anatase (titanium dioxide), V_O–Al_Ti complex, charge +1, atom: O with 1 Al at 1.85 Å and 2 Ti at 1.92 Å, 1.9 Å from the defect / PBEsol ΔSCF on r2SCAN geometries (remark: such values missed their lab check; HSE06 may give another structure) / ΔEB(O 1s) relative to the perfect crystal: 0.10 eV